First-principles data

Task: estimate the r2SCAN ΔSCF on r2SCAN+rVV10 geometries result for a surface Ti atom (bonded to 8 Si, and to O of the adsorbate; 0.1 Å above the adsorbate-free surface's top heavy atom; one of 2 alike) beside intact adsorbed MoO2Cl2 on clean (001) face of TiSi2 in the C54 structure (coverage 0.64 per nm²) (remark: its lab check passed, but had no case like this; the thin slab distorts; the surface is metastable, as it has a lower form; partly dissociated, with a bond stretched by over 18%; its calibration, in a metal, may not carry over; at best metastable, as a reacted form is lower).
Answer: Ti 2p3/2 binding energy (referenced to the Fermi level, calibrated to one measured line) 454.18 eV

Q: What does r2SCAN ΔSCF on r2SCAN+rVV10 geometries give for a surface Ti atom (bonded to 3 O, and to O of the adsorbate; 0.6 Å above the adsorbate-free surface's top heavy atom) beside intact adsorbed OH on TiN(111) with a complete O monolayer at the would-be N positions and 1/3 ML of H bound to O (coverage 1.08 per nm²) (remark: its lab check passed, but had no case like this; an idealized termination; its calibration, in a metal, may not carry over; at best metastable, as a reacted form is lower; a bond of the surface opens)?
A: The Ti 2p3/2 binding energy (referenced to the Fermi level, calibrated to one measured line) is 455.98 eV.